orthorhombic In2AlAs3 (1 1 0) [Cmc21], 12.4 Å thin film by PBEsol -> E_surf 0.55 J m⁻²